Computed values

According to DFT-r2SCAN, a Ga atom (bonded to 5 O; 3.63 Å from the defect) at an O vacancy holding one H (charge -1; as H on metal; the missing O was bonded to 1 In and 3 Zn; nearest metals In at 1.6 Å, In at 1.8 Å, Zn at 2.0 Å, Zn at 3.6 Å and In at 3.9 Å) in non-crystalline InGaZnO₄ formed by cooling at 270 kelvin per picosecond (remark: not checked against measurements; a learned potential made the glass; metals trap two of the electrons, and in HSE06 such forms are almost never as stable as charge +1; includes a lasting rearrangement of the glass; without the cell's charged background, about 0.2 eV higher per unit of positive charge; with the core hole its sign may differ) has an initial-state Ga 1s core-level binding energy shift relative to the Ga average in the defect-free film of -0.22 eV and an initial-state chemical shift of the Ga 1s XPS binding energy from the same atom's defect-free value of 0.06 eV. At the DFT-r2SCAN level, a Ga atom (bonded to 4 O; 3.73 Å from the defect) at an O vacancy holding two H (charge 0; as two H on metals; the missing O was bonded to 3 Ga; nearest metals Ga at 1.8 Å, Ga at 1.8 Å, Ga at 2.5 Å, Ga at 3.1 Å and Ga at 3.5 Å) in amorphous Ga2O3 (remark: not checked against measurements; a learned potential made the glass; with the core hole its sign may differ) shows an initial-state Ga 1s core-level binding energy shift relative to the Ga average in the defect-free film of 0.22 eV and an initial-state chemical shift of the Ga 1s XPS binding energy from the same atom's defect-free value of 0.04 eV.